Calculations on C$_{14}$H$_{17}$F$_2$NO$_4$ in P-1, no. 2 with r2SCAN+rVV10 shifted to the HSE06 gap yield a refractive index at long wavelengths of 1.63, an electronic permittivity of 2.66, a refractive index at 589 nm of 1.65, a birefringence at long wavelengths of 0.125, a birefringence at 589 nm of 0.141 and a Abbe number of 48. Calculations on Mg$_2$TaN$_3$ in C2/m, no. 12 with r2SCAN shifted to the HSE06 gap yield a refractive index at long wavelengths of 2.65, an electronic permittivity of 7.01, a refractive index at 589 nm of 2.83, a birefringence at long wavelengths of 0.180, a birefringence at 589 nm of 0.218 and an onset of direct absorption at 1 per μm of 3.23 eV. With r2SCAN+rVV10 shifted to the HSE06 gap, we obtain for Pd2Te3 in Pmmn a refractive index at long wavelengths of 3.89, an electronic permittivity of 15.1, a refractive index at 589 nm of 4.21, a birefringence at long wavelengths of 0.572, a birefringence at 589 nm of 0.995 and an onset of direct absorption at 1 per μm of 1.11 eV. With r2SCAN+rVV10 shifted to the HSE06 gap, we obtain for C17H11BCl2F2N2O2 in P-1 a refractive index at long wavelengths of 1.99, an electronic permittivity of 3.94, a refractive index at 589 nm of 2.63, a birefringence at long wavelengths of 0.635, a birefringence at 589 nm of 1.967 and an onset of direct absorption at 1 per μm of 2.23 eV. With r2SCAN+rVV10 shifted to the HSE06 gap, we obtain for Tl$_2$BeSiTe$_4$ in I-42m, no. 121 a refractive index at long wavelengths of 3.32, an electronic permittivity of 11.1, a refractive index at 589 nm of 4.03, a birefringence at long wavelengths of 0.128, a birefringence at 589 nm of 0.390 and an onset of direct absorption at 1 per μm of 1.24 eV. Calculations on C$_{24}$H$_{12}$Cl$_4$O$_8$S$_8$ in C2/m, no. 12 with r2SCAN+rVV10 shifted to the HSE06 gap yield a refractive index at long wavelengths of 2.36, an electronic permittivity of 5.57, a refractive index at 589 nm of 2.39, a birefringence at long wavelengths of 0.410, a birefringence at 589 nm of 1.898 and an onset of direct absorption at 1 per μm of 0.87 eV. With r2SCAN shifted to the HSE06 gap, we obtain for SrGeWO$_6$ in P312, no. 149 a refractive index at long wavelengths of 1.98, an electronic permittivity of 3.91, a refractive index at 589 nm of 2.03, a birefringence at long wavelengths of 0.102, a birefringence at 589 nm of 0.113 and a Abbe number of 27. Calculations on cubic antiperovskite Sr$_3$PN with r2SCAN+rVV10 shifted to the HSE06 gap yield a refractive index at long wavelengths of 2.60, an electronic permittivity of 6.78, a refractive index at 589 nm of 3.04, an onset of direct absorption at 1 per μm of 1.75 eV, a calculated onset above band gap of 0.45 eV and an onset of direct absorption at 10 per μm of 2.37 eV. Calculations on K$_2$Zr(PO$_4$)$_2$ in P-3, no. 147 with r2SCAN shifted to the HSE06 gap yield a refractive index at long wavelengths of 1.59, an electronic permittivity of 2.52, a refractive index at 589 nm of 1.60, a birefringence at long wavelengths of 0.001, a birefringence at 589 nm of 0.001 and a Abbe number of 54. With r2SCAN shifted to the HSE06 gap + SOC, we obtain for BeHgTe2 in Pna21, No. 33 a refractive index at long wavelengths of 2.96, an electronic permittivity of 8.76, a refractive index at 589 nm of 3.47, a birefringence at long wavelengths of 0.125, a birefringence at 589 nm of 0.217 and an onset of direct absorption at 1 per μm of 1.85 eV. With r2SCAN+rVV10 shifted to the HSE06 gap, we obtain for TlGa3I4 in Cmmm a refractive index at long wavelengths of 2.72, an electronic permittivity of 7.42, a refractive index at 589 nm of 3.14, a birefringence at long wavelengths of 0.008, a birefringence at 589 nm of 0.011 and an onset of direct absorption at 1 per μm of 2.12 eV. With r2SCAN+rVV10 shifted to the HSE06 gap, we obtain for NH$_4$TiOF$_3$ in Pma2, no. 28 a refractive index at long wavelengths of 1.74, an electronic permittivity of 3.03, a refractive index at 589 nm of 1.78, a birefringence at long wavelengths of 0.368, a birefringence at 589 nm of 0.429 and a Abbe number of 24. Calculations on arsenopyrite-type RuSbS with r2SCAN shifted to the HSE06 gap yield a refractive index at long wavelengths of 4.03, an electronic permittivity of 16.2, a refractive index at 589 nm of 4.78, a birefringence at long wavelengths of 0.111, a birefringence at 589 nm of 0.435 and an onset of direct absorption at 1 per μm of 1.76 eV. With r2SCAN shifted to the HSE06 gap, we obtain for Sr2CuO6H6 in P21/c a refractive index at long wavelengths of 1.67, an electronic permittivity of 2.78, a refractive index at 589 nm of 1.68, a birefringence at long wavelengths of 0.032, a birefringence at 589 nm of 0.036 and a Abbe number of 59. With r2SCAN shifted to the HSE06 gap, we obtain for Sc(SO$_4$)Cl in P4/nmm, no. 129 a refractive index at long wavelengths of 1.72, an electronic permittivity of 2.95, a refractive index at 589 nm of 1.74, a birefringence at long wavelengths of 0.093, a birefringence at 589 nm of 0.104 and a Abbe number of 42. Calculations on Rb2Cu2HfTe4 in C222 with r2SCAN+rVV10 shifted to the HSE06 gap yield a refractive index at long wavelengths of 2.56, an electronic permittivity of 6.53, a refractive index at 589 nm of 2.87, a birefringence at long wavelengths of 0.100, a birefringence at 589 nm of 0.151 and an onset of direct absorption at 1 per μm of 2.39 eV.